{"compound": "CaHgF4", "space_group": "Cmmm", "system": "(010) surface, 11.1 Å film", "method": "PBE+D3", "surface energy [J/m2]": 0.60}
{"compound": "MgHg2Te3", "space_group": "I-4m2", "system": "(100) surface, 4.6 Å film", "method": "DFT (PBEsol)", "surface energy [J/m2]": 0.20}
{"compound": "GdYN2(110)", "space_group": "P4/mmm", "system": "4.9 Å film", "method": "PET-OMat-S (machine-learned potential)", "surface energy [J/m2]": 0.82}
{"compound": "ScAgS2(11-20)", "space_group": "R3m", "system": "3.7 Å film", "method": "PET-OMAD-S (machine-learned potential)", "surface energy [J/m2]": 0.45}
{"compound": "ilmenite-type MgTiO3(11-20)", "system": "7.6 Å film", "method": "r2SCAN meta-GGA", "remark": "doubtful: it includes the strain energy of another functional's geometry", "surface energy [J/m2]": 1.52}
{"compound": "AlN", "space_group": "F-43m", "system": "(110) surface, 6.2 Å film", "method": "SCAN", "remark": "doubtful: it includes the strain energy of another functional's geometry", "surface energy [J/m2]": 2.47}
{"compound": "Ca2InN(001)", "space_group": "Cmcm", "system": "5.0 Å film", "method": "DFT (PBE)", "surface energy [J/m2]": 0.54}
{"compound": "Ca2AgZn(010)", "space_group": "Amm2", "system": "4.0 Å film", "method": "DFT (PBEsol)", "surface energy [J/m2]": 0.72}